{"compound": "joséite-A (Bi₄TeS₂)", "method": "r2SCAN+D4", "magnetic moment [μB/atom]": 0.00}
{"compound": "Mg₂Ni₃Si Laves phase", "system": "(101̄1) slab, non-spin-polarized", "method": "DFT (r2SCAN)", "work function [eV]": 3.43}
{"compound": "Ba₅Sn₃", "space_group": "I4/mcm, no. 140", "method": "DFT (r2SCAN)", "magnetic moment [μB/atom]": 0.00}
{"compound": "CaHoGaO₄", "space_group": "Pnma, no. 62", "system": "(301) slab", "method": "DFT (r2SCAN)", "surface energy [J/m2]": 1.19}